Calculated properties

HSE06 gives La on Al's site in alpha-Al2O3 [R-3c] (net spin 2 μB at charge +2 and 1 μB at charge +1) a configuration-coordinate difference ΔQ between the q = +2 and q = +1 equilibrium geometries of 1.87 amu^½ Å and a max. atomic displacement, +2/+1 of 0.18 Å. r2SCAN gives ZnO:As (P6_3mc, N_As = 5.9×10²⁰ cm⁻³, substitutional on 1.39% of the Zn sublattice) (periodic array of neutral dopants, at the undoped r2SCAN lattice, site symmetry m) (remark: not checked against measurements; another form is close in energy, and other methods may prefer it) a c-axis strain εc for an unconstrained cell of 0.111 %, a lattice strain perpendicular to the c axis upon cell relaxation of 0.189 %, a solute lattice expansion coefficient (linear strain per solute number density) of 2.78 Å³ and a computed ΔEg from dopant-induced strain only of -0.006 eV. RPBE on rescaled rev-vdW-DF2 geometries gives hydrogen ingress at the stepped (211) face of rhodium (the most weakly bound atom of an adsorbed layer of 15.5 H atoms/nm² (11 per cell), with the others left on the surface, from its most stable site on the surface to that up to 2.15 Å deep) (remark: not checked against measurements) an Ea (overall, without ZPE) of 0.63 eV. r2SCAN+rVV10 gives an α-In2Se3-type monolayer of In2Se2Te (Se-In-Se-In-Te from the bottom) (the polar form is the one with its fourfold metal below, uniform polarization reversal at fixed lattice, starting with the fourfold metal below and sixfold above, s is the path length over all atoms) (remark: not checked against measurements; rough, as the gap is nearly or fully closed) a change in electrostatic potential from the vacuum below to the vacuum above at s = 0.38 Å along the path of -0.98 V, a change in electrostatic potential from the vacuum below to the vacuum above at s = 0.77 Å along the path of -0.90 V, a change in electrostatic potential from the vacuum below to the vacuum above at s = 1.16 Å along the path of -0.79 V, a change in electrostatic potential from the vacuum below to the vacuum above at s = 1.54 Å along the path of -0.62 V, a change in electrostatic potential from the vacuum below to the vacuum above at s = 1.93 Å along the path of -0.39 V and a change in electrostatic potential from the vacuum below to the vacuum above at s = 2.34 Å along the path of -0.06 V. r2SCAN with a full core hole predicts that the O atom (of those within 4 Å) whose 1s level changes most at an O vacancy (charge 0) in amorphous indium gallium zinc oxide with an atomic ratio of In:Ga:Zn = 3:1:1 (remark: such values missed their lab check; a learned potential made the glass; some sites may ionize in a larger cell; some sites aren't minima in HSE06; some sites include a lasting rearrangement of the glass) has a per-atom defect-induced shift of the O K-edge onset, averaged over the 6 O sites coordinated by 3 In of -0.47 eV, a chemical shift of the O K-edge NEXAFS onset from the same atom's defect-free value, mean across the 4 sites with 3 In and 1 Ga in the first coordination shell of -0.29 eV, a mean change in the O K-edge absorption threshold of each atom on introducing the defect, over the 3 O atoms bonded to 1 In, 1 Ga and 2 Zn of -0.39 eV, an average shift in the center of gravity of the O K-edge absorption spectrum relative to the same atom without the defect (31 sites) of -0.07 eV, a lowest value over 31 sites of the oxygen K-edge X-ray absorption centroid shift, referenced to the same atom without the defect of -0.64 eV and an O K-edge absorption centroid shift relative to the same atom without the defect, maximum over 31 sites of 0.29 eV. LAK on r2SCAN geometries gives an O atom (bonded to 3 In; 3.84 Å from the defect) at interstitial H (charge -1; as a hydroxyl; nearest metals Ga at 2.3 Å, In at 2.3 Å, In at 2.6 Å, In at 2.9 Å and Ga at 2.9 Å) in amorphous indium gallium zinc oxide with an atomic ratio of In:Ga:Zn = 3:2:1 (remark: such values missed their lab check; a learned potential made the glass; it may ionize in a larger cell; metals trap two of the electrons, and in HSE06 such forms are almost never as stable as charge +1) a ¹⁷O QCC (C_Q) of 1.80 MHz. HISS predicts that nickel substituting for zirconium in m-ZrO2 (net spin 2 μB at charge -2 and 1 μB at charge -3) (remark: such values missed their lab check) has an optical ionization energy (vertical) for electron detrapping from charge -3 of 1.85 eV. r2SCAN predicts that a Ga atom (bonded to 4 O; 2.97 Å from the defect) at interstitial H (charge +1; as a hydroxyl; nearest metals Ga at 2.4 Å, In at 2.5 Å, Ga at 2.5 Å, Ga at 2.8 Å and Ga at 3.0 Å) in amorphous indium gallium zinc oxide with an atomic ratio of In:Ga:Zn = 2:3:1 (remark: such values missed their lab check; a learned potential made the glass; includes a lasting rearrangement of the glass; the sign means little, as η is near 1) has a ⁷¹Ga C_Q of 7.2 MHz and a quadrupole asymmetry parameter η of 0.90. r2SCAN gives a Ga atom (bonded to 4 O; 3.53 Å from the defect) at interstitial H (charge -1; as H on metal; nearest metals Zn at 1.6 Å, Zn at 1.7 Å, Ga at 2.7 Å, Zn at 3.0 Å and Ga at 3.5 Å) in Ga-Zn-O in the amorphous phase (Ga:Zn at. ratio 1:2) (remark: not checked against measurements; a learned potential made the glass; usually not the lowest form at this charge; includes a lasting rearrangement of the glass; without the cell's charged background, about 0.2 eV higher per unit of positive charge; with the core hole its sign may differ) an initial-state Ga 1s core-level binding energy shift relative to the Ga average in the defect-free film of 0.23 eV and a Ga 1s binding energy shift in the initial-state approximation, relative to the same atom without the defect of -0.07 eV. LC-ωPBE-D3(BJ)/SMD//B3LYP-D4 predicts that aqueous cleavage of the Si-O bond in Si(OH)2F-OH by H2O with help from H3PO4 (3 further explicit waters, etchant at 1 mol/L, associative path) (remark: this method missed its lab check) has a Gibbs free energy change at 25 °C on going from the separated reactants to transition state 4 (breaking of the Si-O bond) of 56.5 kJ/mol and a ΔG(separated reactants → product complex) at 25 °C of 14.8 kJ/mol. RPBE//rev-vdW-DF2 gives the reaction CNH2* → NH2* + C* on Al-terminated D023-ZrAl3(110) (remark: not checked against measurements) a surface reaction energy ΔE, each adsorbate in its own cell of -0.96 eV. rev-vdW-DF2 gives a bilayer of H-MoSTe (S-Mo-Te from the bottom) in AbA CbC stacking (sites lettered from the bottom, anions in capitals) (remark: not checked against measurements; rough, as the gap is nearly or fully closed) a change in electrostatic potential from the bottom vacuum to the top vacuum of 2521.6 mV, an interlayer shear frequency ωS in the rigid-layer model of 13.0 1/cm and a rigid-layer breathing mode frequency of 27.9 1/cm. r2SCAN+rVV10 predicts that a short-circuited Pt(111)/Hf0.5Zr0.5O2(111)/Pt(111) capacitor with the film in the ferroelectric Pca2_1 phase (6 cation planes thick, ordered alloy, fcc Pt strained to fit the film, abrupt single-domain model, polarization counted from cubic fluorite, with Nb in place of all the outermost cations and 1/2 O added for each outermost cation at its top interface, polarized toward the top interface) (remark: the same calculation in HSE06 missed its lab check; an electrode reconstructed; rough, as the potential in the film isn't linear; the film became distorted at an interface) has an electron injection barrier at the electrode from which the polarization points away of 2.48 eV, an electron barrier height for polarization directed toward the interface of 1.96 eV, a φBp at the interface where P points from the electrode into the film of 2.15 eV and a hole SBH at the interface on the head side of the polarization vector of 2.68 eV. r2SCAN predicts that bismuth hopping between interstitial positions in Ta4N5 [I4/m] has a QTAIM charge of Bi in the ground-state configuration of 1.72 e, a magnetic moment of Bi in the lowest-energy state of 0 μ_B, a ground-state relaxation volume of 21.7 Å³ and a closest Bi-N contact in the lowest-energy structure of 2.14 Å. PBEsol on rescaled r2SCAN geometries gives a free-standing (110) nanofilm (thickness 2.92 nm) of PtAl2 [Fm-3m] (14 atomic layers) (remark: this method missed its lab check on elements' work functions) an electron work function of 4.59 eV. r2SCAN+rVV10//rev-vdW-DF2 predicts that the Langmuir–Hinshelwood step N2H4* + Cl* → NH2NH* + HCl* on the (111) surface of Ir precovered with 7.8 Cl per nm² (1.03 nm² cell) (remark: the same calculation in rev-vdW-DF2 missed its lab check on clean surfaces' barriers; the barrier may be too high, as the path starts above the reactants' lowest state; the layer rearranges into a higher form than its reference, and a lower one may exist; the search may have missed a lower arrangement of the layer; it binds differently on the clean surface) has a transition-state energy relative to that on the clean surface, both referenced to the gas phase of 0.41 eV. r2SCAN predicts that Be on Ta's site in amorphous TaC (mean over sites) (remark: a learned potential made the glass) has a magnetic moment of the beryllium atom, m(Be) of 0 μ_B and a distance from Be to its nearest neighbor of 1.77 Å. PW6B95-D3(BJ)//ωB97X-D3(BJ) gives the reaction NbI5(g) + SiH2Cl2(g) → Nb(SiHCl2)I4(g) + HI(g) (remark: not checked against measurements) an enthalpy barrier at 298 K with respect to the free reactants on the singlet potential energy surface of 72.1 kJ/mol. r2SCAN predicts that an oxygen vacancy next to hafnium substituting for yttrium in cubic Y2O3 (charge +1, on the Y site with 6 O at 2.25 to 2.33 Å, atom: Y with 5 O at 2.22 to 2.32 Å, 2.3 Å from the defect) (remark: the vacancy's electrons may be shared out unevenly) has a ground-state partial charge on yttrium from Bader analysis of 2.04 e and a defect-induced change in the Bader charge on yttrium of -0.16 e. r2SCAN-D4/SMD//B3LYP-D4 gives the aqueous-phase F⁻ + SiH3-SiH3 step cleaving the Si-Si bond (cluster representation of silicon) (no further explicit waters, etchant at 1 mol/L, associative path) (remark: this method missed its lab check; with so few waters the separated reactants lie too high, so the etchant seems too reactive) a free energy of the pre-reaction complex with respect to the isolated reactants at 25 °C of 11.4 kJ/mol, a ΔG of TS1 for Si-F bond formation at 25 °C with respect to the separate reactants of 16.6 kJ/mol, a free energy of the adduct intermediate relative to the isolated reactants at 25 °C of -32.5 kJ/mol and a ΔG(separated reactants → product complex) at 25 °C of 8.8 kJ/mol. r2SCAN predicts that an N dangling bond (backed by three Ga) with added F near the interface of Al2SiO5 on GaN(0001) (1.2 Å into the GaN from interface 2, the N face, (000-1), of GaN against Al2SiO5) (remark: one site in one model; a metastable level in HSE06; a lower structure may be missing; the passivant doesn't stay bonded at the defect; the defect moves or rebonds away from this site; the carrier is trapped on other atoms nearby; its depth differs with its charge; the same calculation in HSE06 missed its lab check) has an Et − Ev (+1/-1), GaN of 0.09 eV. binary-encounter-Bethe (BEB) theory on G0W0 levels//ωB97X-D3(BJ) predicts that gaseous Co(NH2)(iPr-amd) (name: amido(N,N'-diisopropylacetamidinato)cobalt) (remark: not checked against measurements) has an electron-impact total ionization cross section (TICS) at 50 eV of 31.1 Å², an electron-impact total ionization cross section (TICS) at 70 eV of 33.4 Å², an electron-impact total ionization cross section (TICS) at 100 eV of 33.0 Å², an electron-impact total ionization cross section (TICS) at 200 eV of 27.1 Å², an electron-impact total ionization cross section (TICS) at 500 eV of 16.4 Å² and an electron-impact total ionization cross section (TICS) at 1000 eV of 10.1 Å². RPBE//rev-vdW-DF2 predicts that the reaction HI* → H* + I* on Si-terminated CoSi2(111) precovered with 7.2 I per nm² (1.12 nm² cell) (remark: the reactant is unbound in this method, so this means little) has a transition-state energy relative to the adsorbed reactant of 0.25 eV. r2SCAN on HSE06 geometries gives a hafnium vacancy next to tungsten substituting for hafnium in ordered Hf0.5Zr0.5O2 [Pc] (polar orthorhombic phase, Hf and Zr in alternate (001) planes, charge -3, spin 1/2, about C1 symmetry, nucleus: Zr with 7 O at 2.04 to 2.27 Å, 3.49 Å from the atom with the most spin) (remark: hardly checked against measurements for such a metal; the isotropic part lacks core polarization; in a test radical the isotropic part was over 25% off the all-electron value) an axial hyperfine parameter b of ⁹¹Zr (defined by A∥ = a + 2b) of 0.29 MHz.